DFT results

Q: What does HISS + one-dimensional multiphonon theory with HSE06 coupling give for a gallium antisite on the antimony site (Ga_Sb) in zinc-blende gallium antimonide (total magnetization (μB): 1 for q = -1, 0 for q = -2) (remark: other routes probably dominate; such values missed their lab check badly, and real capture can be far faster)?
A: The direct multiphonon capture cross-section at 300 K (electron capture at charge -1) is 9.3e-22 cm².

Task: estimate the RPBE on r2SCAN geometries result for rhenium diffusing by the vacancy mechanism in tetragonal titanium trialuminide [I4/mmm] (begun from Re on an Al site and an Al vacancy, lowest pair configuration with Re relocated to an Ti site) (remark: not checked against measurements; the host rearranges differently round the pair and the lone vacancy).
Answer: solute-vacancy binding energy (positive if they attract) 0.69 eV

Q: What does HISS + one-dimensional multiphonon theory with HSE06 coupling give for the hydrogen-hydrogen pair (H_i–H_i) in β-silicon nitride [P63/m] (total magnetization (μB): 0 for q = +2, 1 for q = +1) (remark: one charge is never the lowest (negative U); the pair isn't bound at some charges; one vibration describes it poorly; such values missed their lab check badly, and real capture can be far faster)?
A: The direct multiphonon capture cross-section at 300 K (hole capture at charge +1) is 2.7e-20 cm².

Task: estimate the HSE06 (relaxed in HSE06) result for oxygen vacancy in amorphous Ga–Zn–O (Ga:Zn = 5:1) (174-atom cell, configuration 4) (remark: a learned potential made the glass; not checked against measurements; the RPA puts such levels lower in energy).
Answer: transition level below conduction band (+2/0, between each charge's most stable site) 0.59 eV